{"compound": "Ta5NbW3Ru3", "space_group": "#6", "system": "neutral ruthenium monovacancy (site 1 of 3), relative to the pure elements, supercell of 24 atoms", "method": "GGA-PBEsol", "E_f [eV]": 3.10}
{"compound": "PtAuBi2", "space_group": "#166", "system": "neutral gold monovacancy, relative to the pure elements, supercell of 28 atoms", "method": "GGA-PBEsol", "E_f [eV]": -0.03}
{"compound": "Ca2SnBiO6", "space_group": "#146", "system": "neutral calcium monovacancy (site 1 of 2), relative to the pure elements, supercell of 30 atoms", "method": "r²SCAN", "E_f [eV]": 7.14}
{"compound": "BaHAt", "space_group": "#129", "system": "neutral hydrogen monovacancy, relative to the pure elements, supercell of 24 atoms", "method": "rVV10", "remark": "doubtful: it includes the strain energy of another functional's geometry", "E_f [eV]": 1.21}
{"compound": "Mg7Sc", "space_group": "#225", "system": "neutral magnesium self-interstitial, supercell of 64 atoms, under scandium-rich conditions", "method": "GGA-PBEsol", "E_f [eV]": 1.60}
{"compound": "FePt2Ni5", "space_group": "#65", "system": "neutral nickel monovacancy (site 3 of 3), relative to the pure elements, supercell of 32 atoms", "method": "r²SCAN", "remark": "doubtful: it includes the strain energy of another functional's geometry", "E_f [eV]": 0.93}
{"compound": "Ag2Cu3NiSn2", "space_group": "#25", "system": "neutral nickel-on-silver antisite defect, relative to the pure elements, supercell of 32 atoms", "method": "r²SCAN", "E_f [eV]": -0.31}
{"compound": "CuMn4GaSe8", "space_group": "#119", "system": "neutral selenium monovacancy (next to 1 Cu and 3 Mn), relative to the pure elements, supercell of 28 atoms", "method": "HSE", "remark": "doubtful: it includes the strain energy of another functional's geometry", "E_f [eV]": 1.19}
{"compound": "Ir4CuGa3", "space_group": "#139", "system": "neutral copper-on-gallium antisite defect (8-fold site), relative to the pure elements, supercell of 32 atoms", "method": "r2SCAN+D3(BJ)-ATM", "E_f [eV]": 1.77}
{"compound": "InAl5PAs5", "space_group": "P3m1", "system": "neutral As interstitial, 48-atom cell, from the pure elements", "method": "r²SCAN", "E_f [eV]": 3.32}
{"compound": "NaAg3HfS4", "space_group": "P-43m", "system": "neutral Hf vacancy, 36-atom cell, from the pure elements", "method": "AM05", "remark": "doubtful: it includes the strain energy of another functional's geometry", "E_f [eV]": 8.08}
{"compound": "Mg2Zn6S7Se", "space_group": "#8", "system": "neutral magnesium monovacancy (site 1 of 2), relative to the pure elements, supercell of 32 atoms", "method": "MACE-MPA-0+D3(BJ) (machine-learned potential)", "E_f [eV]": 5.13}
{"compound": "BaLaNiBiO6", "space_group": "#8", "system": "neutral oxygen monovacancy (site 3 of 4), relative to the pure elements, supercell of 30 atoms", "method": "HSE", "remark": "doubtful: it includes the strain energy of another functional's geometry", "E_f [eV]": -2.74}
{"compound": "Hf3V8Mo", "space_group": "#8", "system": "neutral vanadium monovacancy (site 2 of 4), relative to the pure elements, supercell of 36 atoms", "method": "HSE", "remark": "doubtful: it includes the strain energy of another functional's geometry", "E_f [eV]": 1.67}
{"compound": "Na2B2Se7", "space_group": "#2", "system": "neutral selenium monovacancy (site 2 of 4), relative to the pure elements, supercell of 44 atoms", "method": "vdW-DF2", "remark": "doubtful: it includes the strain energy of another functional's geometry", "E_f [eV]": 0.47}
{"compound": "ZrNi4Ga", "space_group": "#216", "system": "neutral gallium monovacancy, relative to the pure elements, supercell of 24 atoms", "method": "SCAN", "remark": "doubtful: it includes the strain energy of another functional's geometry", "E_f [eV]": 1.93}
{"compound": "Ta5Nb6Pd", "space_group": "Immm", "system": "neutral Nb vacancy (next to 1 Pd and 7 Ta), 24-atom cell, from the pure elements", "method": "HSE", "remark": "doubtful: it includes the strain energy of another functional's geometry", "E_f [eV]": 3.65}
{"compound": "Sn2Ge3SiN8", "space_group": "#160", "system": "neutral tin monovacancy (4-fold site), relative to the pure elements, supercell of 28 atoms", "method": "PET-OMat-S+D3(BJ) (machine-learned potential)", "E_f [eV]": 8.11}
{"compound": "MgAu6In", "space_group": "P-6m2", "system": "neutral Au vacancy (site 2 of 2), 24-atom cell, from the pure elements", "method": "MACE-MPA-0 (machine-learned potential)", "E_f [eV]": 0.37}
{"compound": "Sc4GeO8", "space_group": "C2/m", "system": "neutral Sc vacancy (4-fold site), 26-atom cell, from the pure elements", "method": "SevenNet-l3i5+D3(BJ) (machine-learned potential)", "E_f [eV]": 12.21}
{"compound": "Bi2SbSe3", "space_group": "P-3m1", "system": "neutral Bi vacancy (site 1 of 2), 36-atom cell, from the pure elements", "method": "r2SCAN+D3(BJ)", "E_f [eV]": 2.59}
{"compound": "Sn3Ge5Se5Te3", "space_group": "#6", "system": "neutral tin monovacancy (next to 3 Se), relative to the pure elements, supercell of 32 atoms", "method": "r2SCAN+rVV10", "remark": "doubtful: it includes the strain energy of another functional's geometry", "E_f [eV]": 2.11}
{"compound": "LaNi6Si4", "space_group": "#187", "system": "neutral interstitial hydrogen, relative to the pure elements, supercell of 33 atoms", "method": "GGA-PBEsol", "E_f [eV]": 0.39}
{"compound": "CuIn5Se8", "space_group": "#5", "system": "neutral selenium monovacancy (site 3 of 4), relative to the pure elements, supercell of 28 atoms", "method": "HSE", "remark": "doubtful: it includes the strain energy of another functional's geometry", "E_f [eV]": 1.54}
{"compound": "In6NP3As2", "space_group": "#8", "system": "neutral phosphorus monovacancy (site 2 of 3), relative to the pure elements, supercell of 36 atoms", "method": "r2SCAN+D3(BJ)-ATM", "remark": "doubtful", "E_f [eV]": 2.14}
{"compound": "V10Ge7", "space_group": "#162", "system": "neutral germanium self-interstitial, supercell of 34 atoms, under vanadium-rich conditions", "method": "GGA-PBEsol", "E_f [eV]": 1.72}
{"compound": "Ba2MgAu4Zn3", "space_group": "#115", "system": "neutral gold monovacancy (site 3 of 3), relative to the pure elements, supercell of 30 atoms", "method": "r2SCAN+D3(BJ)", "E_f [eV]": 1.85}
{"compound": "Ag2GaSnSe4", "space_group": "#82", "system": "neutral silver monovacancy (site 2 of 2), relative to the pure elements, supercell of 40 atoms", "method": "optB88-vdW", "remark": "doubtful: it includes the strain energy of another functional's geometry", "E_f [eV]": -0.82}
{"compound": "Nb3Ru4Ga", "space_group": "#166", "system": "neutral niobium-on-gallium antisite defect, relative to the pure elements, supercell of 32 atoms", "method": "HSE", "remark": "doubtful: it includes the strain energy of another functional's geometry", "E_f [eV]": 1.69}
{"compound": "ordered GaAs0.25Sb0.75", "space_group": "#115", "system": "neutral antimony-on-gallium antisite defect (next to 2 As and 2 Sb), relative to the pure elements, supercell of 32 atoms", "method": "r²SCAN", "E_f [eV]": 2.08}
{"compound": "CaPbTi2O6", "space_group": "P4mm", "system": "neutral Pb-on-Ca antisite, 40-atom cell, from the pure elements", "method": "LDA", "remark": "doubtful: it includes the strain energy of another functional's geometry", "E_f [eV]": 4.24}
{"compound": "CsMgInAs2", "space_group": "#12", "system": "neutral arsenic monovacancy (3-fold site), relative to the pure elements, supercell of 30 atoms", "method": "GGA-PBEsol", "remark": "doubtful", "E_f [eV]": 1.47}